First-principles data

3C-SiC (F-43m) with Ga on 3.12% of the C sites (1.5×10²¹ cm⁻³), periodic array of neutral dopants, at the undoped r2SCAN lattice, no spin-orbit coupling by HSE06 on r²SCAN geometries (remark: not checked against measurements; the valence band edge is ill-defined) -> computed mean energy of the lowest minority-spin Ga p level in the gap (above the valence band edge) 0.91 eV, computed bottom of the lowest minority-spin Ga p level in the gap (above the valence band edge) 0.91 eV, computed top of the lowest minority-spin Ga p level in the gap (above the valence band edge) 0.91 eV, filling of the lowest minority-spin Ga p level in the gap 100 %, share on Ga of the lowest minority-spin Ga p level in the gap 32 %
1.0×10²¹ cm⁻³ Ga-doped SiC (polytype 4H, P63mc, C-site dopant fraction 2.08%), periodic neutral impurity centers of 3m symmetry, hexagonal site with a first shell of 4 Si, pristine r2SCAN lattice vectors, non-SOC calculation by TASK on r²SCAN geometries (remark: not checked against measurements; another form is close in energy, and other methods may prefer it; the valence band edge is ill-defined) -> computed mean energy of the lowest minority-spin Ga p level in the gap (above the valence band edge) 0.78 eV, computed bottom of the lowest minority-spin Ga p level in the gap (above the valence band edge) 0.76 eV, computed top of the lowest minority-spin Ga p level in the gap (above the valence band edge) 0.80 eV, filling of the lowest minority-spin Ga p level in the gap 100 %, share on Ga of the lowest minority-spin Ga p level in the gap 30 %